DFT results

Q: What does PW91 give for a (10-10)-oriented surface of GaNiTi [P-62m] (17.4 Å slab) (remark: doubtful: it includes the strain energy of another functional's geometry)?
A: The specific surface energy is 2.2 J m-2.

Task: estimate the LDA result for the (010) surface of MnP-type PdSi [Pnma] (3.5 Å film) (remark: doubtful).
Answer: DOS within ~0.2 eV of E_F 0.471 states/eV per atom

Q: What does PBE+D3(BJ) give for a free-standing 2D crystal of ordered In0.5Ga0.5S0.5Se0.5 [R3m] (number of layers: 2)?
A: The ⟨d_NN⟩ is 2.513 Å, the vertical distance between the top and bottom atoms is 13.13 Å and the average layer spacing d_avg is 8.087 Å.

Task: estimate the MACE-MPA-0 (machine-learned potential) result for LiO6SbSnTi [R3].
Answer: G_H 37.47 GPa, Young's modulus E in the Hill approximation 98.54 GPa, single-crystal elastic constant C11 149.2 GPa, single-crystal elastic constant C12 82.74 GPa, single-crystal elastic constant C13 42.79 GPa and single-crystal elastic constant C33 164.7 GPa

Task: estimate the PBEsol result for the neutral v_{Si} defect (site 3 of 7) in Ge3Si7VW4 [Cm] (relative to the pure elements, supercell of 30 atoms).
Answer: ΔE_f 2.7 eV

Q: What does r²SCAN give for the W_{Re} defect in cubic rhenium(VI) oxide (1/8 substitution) (remark: doubtful: the k-mesh, or the interpolation on it, may be too coarse)?
A: The DOS within ~0.4 eV of E_F is 0.219 states/eV per atom.

Task: estimate the PBE result for a (11-20)-oriented surface of delafossite copper indium oxide (10.1 Å slab).
Answer: ⟨d_NN⟩ 1.925 Å, height difference between the highest and lowest nuclei in the film 8.423 Å and smallest interatomic separation 1.832 Å

Task: estimate the PBEsol result for the Pt_{Co} defect (site 1 of 2) in Co6TaW [P-6m2] (16.7% Pt-doped).
Answer: DOS within ~0.4 eV of E_F 0.784 states/eV per atom, spin polarization ratio near the Fermi energy -13.11 %, net spin magnetization integrated over the cell 1.759 μ_B and maximum site-projected spin moment 0.500 μ_B

Task: estimate the PBE result for O8TiV3 [Cm].
Answer: net magnetic moment μ 0.2 μB per atom

Q: What does PBEsol give for the (11-20) surface of Ga3PAsSb [P3m1] (4.1 Å film)?
A: The CBM depth below vacuum is 3.8 eV.

Q: What does PBEsol give for a (100)-oriented surface of molybdenum diarsenide (MoAs2) [I4/mmm] (8.4 Å slab)?
A: The ⟨d_NN⟩ is 2.623 Å, the height difference between the highest and lowest nuclei in the film is 6.831 Å and the smallest interatomic separation is 2.519 Å.

Q: What does r²SCAN give for a neutral Al vacancy (next to 8 Al, 2 Nb and 2 W) in NbWAl6 [P4/mmm] (32-atom cell, from the pure elements)?
A: The ΔE_f is 1.1 eV.

Q: What does SevenNet-l3i5 (machine-learned potential) give for a (010)-oriented surface of aragonite-type lanthanum orthoborate (5.1 Å slab)?
A: The specific surface energy is 1.1 J m-2.

Task: estimate the PBE result for a (001)-oriented surface of cobalt metal (Co) [Fm-3m] (10.4 Å slab).
Answer: work function Φ 4.6 eV
Measurements on Co (fcc, Fm-3m) find a work function of 5 eV.

Task: estimate the PBEsol result for Sc2Ga3AlN6 [P3m1].
Answer: a-axis lattice constant 3.045 Å and cell length c 14.70 Å

Q: What does MACE-MPA-0+D3(BJ) (machine-learned potential) give for BaO12PbSr2Ti4 [P4/mmm]?
A: The ΔE_f is -3.2 eV atom⁻¹.

Task: estimate the SevenNet-l3i5 (machine-learned potential) result for ordered Al0.5In1.5NP [R3m].
Answer: E_mix (ref. Al2NP and In2NP, both R3m) 22.18 meV/atom

Task: estimate the MACE-MPA-0 (machine-learned potential) result for the P_{Si} defect (site 4 of 4) in ordered Si0.5Ge0.5 [Pm] (1/16 substitution).
Answer: ΔE_sub -0.1 eV

Task: estimate the r2SCAN+rVV10 result for the neutral Te_{i} defect in Nb5Te4 [I4/m] (supercell of 27 atoms).
Answer: DOS within ~0.4 eV of E_F 0.579 states/eV per atom

Q: What does r²SCAN give for O3SeSn2 [R-3m]?
A: The ΔE_f is -1.3 eV atom⁻¹.

Task: estimate the LDA result for a (100)-oriented surface of Si2VZr [Pmn2_1] (7.3 Å slab).
Answer: DOS within ~0.2 eV of E_F 0.871 states/eV per atom

Q: What does SevenNet-l3i5 (machine-learned potential) give for NaLiTaNbO6 [C2]?
A: The G_H is 21.37 GPa, the Young's modulus E in the Hill approximation is 57.80 GPa, the highest Gamma-point phonon wavenumber of the calculated cell is 727.6 1/cm, the VRH Poisson's ratio is 0.352, the longitudinal acoustic velocity (polycrystalline average) is 4.362 km s⁻¹ and the shear sound speed (polycrystalline) is 2.083 km s⁻¹.

Q: What does PBEsol give for CdZnTeSe [R3m] (remark: doubtful: the cell and its end members may not have kept one structure)?
A: The E_mix (ref. CdZnSe2 and CdZnTe2, both R3m) is -11.05 meV/atom.

Q: What does PBEsol give for BGaSb2 [P3m1]?
A: The a-axis lattice constant is 3.962 Å, the cell length c is 6.701 Å, the density is 5.906 g/cm³, the ⟨d_NN⟩ is 2.374 Å and the smallest interatomic separation is 2.282 Å.

Q: What does PW91+SOC give for the N_{O} defect (site 1 of 3) in ordered Ba0.5Sr0.5TaO3 [P4/mmm] (16.7% N-doped) (remark: doubtful)?
A: The DOS within ~0.4 eV of E_F is 0.192 states/eV per atom.

Task: estimate the LDA result for ordered PdAs0.5P1.5 [P1].
Answer: incompressibility 121 GPa

Task: estimate the vdW-DF-C09 result for a sheet of Nb2CS2 [R-3m] (1 layer).
Answer: work function Φ 5.5 eV

Task: estimate the PBE+D3(BJ) result for a free-standing 2D crystal of SSeW [P-3m1] (number of layers: 2).
Answer: energy of cleavage 0.6 J m-2

Q: What does PBE+D3(BJ) give for the neutral V_{Ta} defect in MoS3SeTa [P3m1] (supercell of 24 atoms)?
A: The DOS within ~0.4 eV of E_F is 0.203 states/eV per atom.

Q: What does PBEsol give for a (001)-oriented surface of rock-salt sodium fluoride (9.3 Å slab)?
A: The specific surface energy is 0.3 J m-2.

Task: estimate the PBEsol result for the neutral He_{i} defect in rhombohedral arsenic (relative to the pure elements, supercell of 32 atoms).
Answer: ΔE_f 1.4 eV

Task: estimate the LDA result for a neutral Ta vacancy in KTaO3 [Pm-3m] (40-atom cell).
Answer: net spin magnetization integrated over the cell 4.985 μ_B and maximum site-projected spin moment 0.475 μ_B